Calculated properties

Sc5Ni2RhIn2 (P4/mbm)
functional: DFT (r2SCAN)
D(E_F): 0.63 per eV per atom

Zr3Ti2Cu3 (Immm)
functional: DFT (r2SCAN)
D(E_F): 0.87 per eV per atom

Cu1 Hf1 Zn1 (Immm, no. 71)
functional: DFT (r2SCAN)
D(E_F): 0.70 per eV per atom

Cu6 Ni1 Sc2 (C2/m, no. 12)
functional: DFT (r2SCAN)
D(E_F): 0.38 per eV per atom

Au5 Ge1 In2 (P1, no. 1)
functional: DFT (r2SCAN)
D(E_F): 0.31 per eV per atom

Al1 Mn3 (Fm-3m, no. 225)
functional: DFT (r2SCAN)
D(E_F): 0.70 per eV per atom

Ca2 Hf1 P4 Y1 (P2/m, no. 10)
functional: DFT (r2SCAN)
D(E_F): 0.33 per eV per atom

ScFeSi (Pnma)
functional: DFT (r2SCAN)
D(E_F): 0.41 per eV per atom

C14 Laves phase YRe2
functional: DFT (r2SCAN)
D(E_F): 0.71 per eV per atom

Au2 Ru1 Zn5 (I4/mmm, no. 139)
functional: DFT (r2SCAN)
D(E_F): 0.31 per eV per atom

Ru1 Ta5 (P4/mmm, no. 123)
functional: DFT (r2SCAN)
D(E_F): 0.72 per eV per atom

Al5 Ca1 Zn2 (Immm, no. 71)
functional: DFT (r2SCAN)
D(E_F): 0.25 per eV per atom

Hf1 Ni2 Sb1 (P63/mmc, no. 194)
functional: DFT (r2SCAN)
D(E_F): 0.66 per eV per atom

Ca2RuGe2 (C2/m)
functional: DFT (r2SCAN)
D(E_F): 0.54 per eV per atom

Ir5 Sc4 Ta1 (P4/mmm, no. 123)
functional: DFT (r2SCAN)
D(E_F): 0.50 per eV per atom

Al2 Cu8 Si1 (C2/m, no. 12)
functional: DFT (r2SCAN)
D(E_F): 0.25 per eV per atom

ZrMn5Al7 (Cm)
functional: DFT (r2SCAN)
D(E_F): 0.56 per eV per atom

Fe1 Ta1 Zr1 (Imma, no. 74)
functional: DFT (r2SCAN)
D(E_F): 0.58 per eV per atom

Ir2 Ni1 Pt1 (P4mm, no. 99)
functional: DFT (r2SCAN)
D(E_F): 0.93 per eV per atom

Y5AsSe5 (C2/m)
functional: r2SCAN+rVV10
D(E_F): 0.28 per eV per atom

half-Heusler MnPtSn (F-43m)
functional: DFT (r2SCAN)
D(E_F): 0.56 per eV per atom

Cu3 Ir1 Ni4 (P2/c, no. 13)
functional: DFT (r2SCAN)
D(E_F): 0.83 per eV per atom

C4 La1 Y1 (C2/m, no. 12)
functional: DFT (r2SCAN)
D(E_F): 0.29 per eV per atom

L12 Mg3In
functional: DFT (r2SCAN)
D(E_F): 0.37 per eV per atom

Ge1 Mn2 (Pnma, no. 62)
functional: DFT (r2SCAN)
D(E_F): 0.61 per eV per atom

Sc2AsSe (R-3m)
functional: DFT (r2SCAN)
D(E_F): 0.42 per eV per atom

ordered Ti2In0.5Ga2.5 (P4/m, no. 83)
functional: DFT (r2SCAN)
D(E_F): 0.54 per eV per atom

In1 Pd5 (C2/m, no. 12)
functional: DFT (r2SCAN)
D(E_F): 0.69 per eV per atom

Mg5TiPd6 (Cmmm)
functional: DFT (r2SCAN)
D(E_F): 0.45 per eV per atom

IrInGe (Pnma)
functional: DFT (r2SCAN)
D(E_F): 0.42 per eV per atom

ScZrZn4 (Immm)
functional: DFT (r2SCAN)
D(E_F): 0.65 per eV per atom

Sc6C3Se2 (C2/m)
functional: DFT (r2SCAN)
D(E_F): 0.36 per eV per atom